Simulation summary

Formula; System; Functional; Remark; q for all EF within the Ge band gap [e]
a Ge dangling bond (backed by three O) with added F near the interface of GeO2 on Ge(001); 3.6 Å into the amorphous GeO2 from interface 2; HSE06; "one site in one model; shallow levels aren't counted; a lower structure may be missing"; 0.00
near-interfacial oxygen vacancy in the SiO2/Ge(001) system; a-SiO2 side, 0.7 Å from interface 2, local coordination 1 Ge + 1 Si; HSE06; "one site in one model; shallow levels aren't counted"; 0.00
interstitial H near the Ge(001)/HfO2 interface; depth 3.9 Å in Ge at interface 1 (top (001) Ge face against HfO2), bonded to 1 Ge in charge state +1 and to 1 Ge in charge state -1; HISS; "one site in one model; shallow levels aren't counted; includes a wider rearrangement of the stack; its depth differs with its charge"; 1
interstitial H near the Ge(001)/Al2O3 interface; 0.2 Å into the Ge from interface 1, the upper (001) face of Ge against Al2O3, bonded to 1 O at charge +1, bonded to 1 Ge at charge -1; HSE06; "one site in one model; shallow levels aren't counted; its depth differs with its charge"; 1